{"formula": "Cs adatom on free-standing graphene with a divacancy having 4 edge C atoms substituted by O", "xc": "RPBE on r2SCAN+rVV10 geometries", "remark": "the same calculation in r2SCAN+rVV10 missed its lab check", "binding energy (at its deepest site, against the free atom, positive if bound) [eV]": 1.25, "energy relative to the free atom (at the transition state for passing through) [eV]": 4.46, "energy relative to an adatom on the pristine sheet (at its deepest site) [eV]": -0.16, "energy relative to an adatom on the pristine sheet (at the transition state for passing through) [eV]": 5.56}